Calculated properties

hybrid DFT (HSE06) predicts that FeCo5Pt6 in P4/mmm (remark: doubtful: the cell isn't fully relaxed) has a formation enthalpy of -0.51 eV atom⁻¹.
DFT (r2SCAN) predicts that Pt4Pd4Bi in I4/mmm, no. 139 has a formation enthalpy of -0.11 eV atom⁻¹.
DFT (PBEsol) gives HfScZr6Sb4P4 in Cm a formation enthalpy of -1.21 eV atom⁻¹.
SevenNet-0 (machine-learned potential) gives Ag2SnS2Te in Cmc21, no. 36 a formation enthalpy of -0.20 eV atom⁻¹.
r2SCAN+rVV10 gives Ga5Sb3Se3 in Pmm2, no. 25 (remark: doubtful: it includes the strain energy of another functional's geometry) a formation enthalpy of -0.38 eV atom⁻¹.
DFT (LDA) gives HfTa2AlC4 in P1 (remark: doubtful: it includes the strain energy of another functional's geometry) a formation enthalpy of -0.55 eV atom⁻¹.
SevenNet-0 (machine-learned potential) gives RhIn6 in P4/mmm, no. 123 (remark: doubtful: it relaxed to a cell whose proportions differ from the given one's by over 8%) a formation enthalpy of -0.15 eV atom⁻¹.
DFT (PBEsol) predicts that PbGe2F6 in C2/m, no. 12 has a formation enthalpy of -2.15 eV atom⁻¹.
DFT (PBEsol) gives HfRh3Ge2 in P63/mmc, no. 194 a formation enthalpy of -0.79 eV atom⁻¹.
BEEF-vdW predicts that TiTaMoIr in F-43m, no. 216 (remark: doubtful: it includes the strain energy of another functional's geometry) has a formation enthalpy of -0.57 eV atom⁻¹.
r2SCAN+D4 gives perovskite LuGaO3 in Pnma a formation enthalpy of -3.03 eV atom⁻¹.
DFT (r2SCAN) predicts that YNpSb2 in P4/mmm has a formation enthalpy of -1.18 eV atom⁻¹.